Calculated properties

Sr<sub>2</sub>CuO<sub>2</sub>Cl (space group R-3m, rhombohedral) / r²SCAN / crystallographic density D<sub>x</sub> 3.986 g/cm3 / mean NN distance 2.224 Å / a-axis lattice constant 4.012 Å / lattice parameter c 27.46 Å / average of the 6 shortest interatomic distances from the Cl site 3.144 Å
WIr2In (space group P4/mmm) / HSE06 (remark: without LO-TO splitting) / highest-frequency Γ mode without LO–TO splitting 211 cm^-1
Hf<sub>2</sub>ScN (space group P6<sub>3</sub>/mmc, hexagonal), on the lattice of Hf2InN / r²SCAN (remark: without LO-TO splitting) / highest-frequency Γ mode without LO–TO splitting 494 cm^-1
Ag3AuSe2 (space group R32) / PBEsol / CBM effective mass 0.34 m_e
Ti<sub>8</sub>Mo<sub>2</sub>NiPt (space group I4/mmm, tetragonal), -0.75% biaxial strain in the (100) plane / PBEsol / lattice parameter c 18.68 Å / crystallographic density D<sub>x</sub> 7.560 g/cm3 / mean NN distance 2.649 Å / shortest Ti nearest-neighbour distance 2.645 Å / longest Ti–X distance (X = first-shell neighbor) 3.187 Å / lattice strain perpendicular to the (100) planes 0.853 %
SiPtO<sub>4</sub> (space group I4<sub>1</sub>md, tetragonal) / DSH / calculated band gap 4.1 eV
Ag4HF3 (space group Pm-3m) / PBEsol / CBM effective mass 0.38 m_e
Ti<sub>2</sub>GaB<sub>6</sub> (space group R-3m, rhombohedral) / r²SCAN / mean density of states in a window of roughly ±0.2 eV centred on E<sub>F</sub> 0.189 states/eV per atom
Ga<sub>4</sub>AsBi<sub>3</sub> (space group P-43m, cubic) / PBEsol / mean density of states in a window of roughly ±0.2 eV centred on E<sub>F</sub> 0.084 states/eV per atom / G<sub>H</sub> 22.84 GPa / Hill Young's modulus E<sub>H</sub> 58.88 GPa / elastic stiffness coefficient c<sub>11</sub> 68.39 GPa / elastic stiffness coefficient c<sub>12</sub> 35.47 GPa / elastic stiffness coefficient c<sub>44</sub> 28.46 GPa
Mg2Ti2Au2AgZn (space group P-4m2) / PET-MAD-S 1.6 (machine-learned potential) / formation energy -0.3 eV atom⁻¹
orthorhombic LiMgN / PET-OMAD-S+D3(BJ) (machine-learned potential) / average lattice thermal conductivity at 300 K 10.46 W m⁻¹ K⁻¹ / isotopically pure lattice thermal conductivity κ<sub>pure</sub> at 300 K, averaged over x, y and z 10.64 W m⁻¹ K⁻¹
Ir<sub>3</sub>Zn (space group I4/mmm, tetragonal) / r²SCAN / (ρλ)_ab 9.302 10⁻¹⁶ Ω m² / ρ<sub>0</sub> × λ (∥ c) 13.57 10⁻¹⁶ Ω m²
ScNi<sub>5</sub> (space group F-43m, cubic) / PET-OMAD-S (machine-learned potential) (remark: without LO-TO splitting) / highest-frequency Γ mode without LO–TO splitting 413 cm^-1
LiFe<sub>2</sub>SiP (space group I4mm, tetragonal) / PBEsol / incompressibility 142 GPa
Al2AsSb (space group R3m) / HSE06 / calculated band gap 1.1 eV
Ti<sub>2</sub>GeN (space group P6<sub>3</sub>/mmc, hexagonal) / PBEsol+DMFT / max. long-lived d moment (PM state) 0.101 μB / largest instantaneous d-shell magnetic moment 1.560 μB / quasiparticle mass enhancement factor m*/m<sub>b</sub> 1.174
SnHfSi<sub>2</sub>O<sub>8</sub> (space group Cmmm, orthorhombic) / PET-OMat-S (machine-learned potential) / incompressibility 229 GPa
Ga<sub>5</sub>NP<sub>3</sub>As (space group R3m, rhombohedral) / r²SCAN / formation energy -0.4 eV atom⁻¹
ScInCO (space group R-3m) / PBEsol / G<sub>H</sub> 71.53 GPa / Hill Young's modulus E<sub>H</sub> 184.9 GPa / elastic stiffness coefficient c<sub>11</sub> 280.4 GPa / elastic stiffness coefficient c<sub>12</sub> 81.16 GPa / elastic stiffness coefficient c<sub>13</sub> 91.61 GPa / elastic stiffness coefficient c<sub>33</sub> 247.4 GPa
Pt<sub>3</sub>Se<sub>4</sub>Te<sub>2</sub> (space group P3m1, trigonal), +1.6% uniaxial strain along [11-20] / HSEsol / calculated band gap 0.0 eV
CaAlIn (space group I4/mmm, tetragonal) / HSE06 (remark: doubtful: it includes the strain energy of another functional's geometry) / formation energy -0.3 eV atom⁻¹
MgRh3B (space group Amm2) / r²SCAN / mean density of states in a window of roughly ±0.2 eV centred on E<sub>F</sub> 0.685 states/eV per atom / direction-averaged Drude plasma frequency 5.319 eV / (ρλ)_avg over directions 8.386 10⁻¹⁶ Ω m²
In<sub>2</sub>Te (space group R-3m, rhombohedral), at 6 GPa / HISS+SOC / average volume per atom 27 Å^3/atom
SiGe (space group P3m1) / PBEsol / average volume per atom 21 Å^3/atom
Mg4InGaP2N8 (space group Pm) / PBEsol / static relative permittivity 10
Cs<sub>2</sub>AgAuTiS<sub>4</sub> (space group C222, orthorhombic), at 1 GPa / r²SCAN / a-axis lattice constant 5.898 Å / b-axis length 13.70 Å / lattice parameter c 6.013 Å / crystallographic density D<sub>x</sub> 5.105 g/cm3 / mean NN distance 2.609 Å / shortest Ag nearest-neighbour distance 2.548 Å
RhCu (space group I4<sub>1</sub>/amd, tetragonal) / PBEsol / formation energy 0.1 eV atom⁻¹
ZnTiTeO<sub>6</sub> (space group P312, trigonal) / SevenNet-0 (machine-learned potential) / G<sub>H</sub> 38.63 GPa / Hill Young's modulus E<sub>H</sub> 104.1 GPa / elastic stiffness coefficient c<sub>11</sub> 228.9 GPa / elastic stiffness coefficient c<sub>12</sub> 117.7 GPa / elastic stiffness coefficient c<sub>13</sub> 62.10 GPa / elastic stiffness coefficient c<sub>33</sub> 138.2 GPa
Hf<sub>2</sub>Ru (space group P-3m1, trigonal) / WC / mean density of states in a window of roughly ±0.2 eV centred on E<sub>F</sub> 1.205 states/eV per atom
Mg5CdS6 (space group Cm) / rVV10 / calculated band gap 2.7 eV
InAl5As3P3 (space group P3m1), -2% biaxial strain in the (0001) plane / PBEsol / E<sub>strain</sub> 9.379 meV per atom / direction-averaged in-plane stress σ<sub>ip</sub> (positive for tension) -3.438 GPa
Tl<sub>2</sub>SnTe (space group I-42d, tetragonal) / PET-OMat-S (machine-learned potential) / average volume per atom 41 Å^3/atom